Calculations on the (11-20) face of trigonal Sn2SiGe3 in P3m1 (8.4 Å film with H-terminated surfaces) with DFT-PBEsol yield a calculated smallest direct gap of 1.159 eV.